With r2SCAN+SOC, we obtain for SnMg4Te5 in Immm, #71 (remark: doubtful: it includes the strain energy of another functional's geometry) a formation enthalpy of -0.81 eV atom⁻¹.

With r2SCAN+D3(BJ), we obtain for NaCl-type HgO a formation enthalpy of -0.29 eV atom⁻¹. Experiment gives HgO (Pnma) a formation enthalpy of -90.7 kJ/mol (298.15 K, red form).

With MS-PBEl, we obtain for Al3Ga3Y2 in Pmmm, #47 a formation enthalpy of -0.49 eV atom⁻¹.

Calculations on IrFrF6 in R-3, #148 with HSE06 yield a formation enthalpy of -2.03 eV atom⁻¹.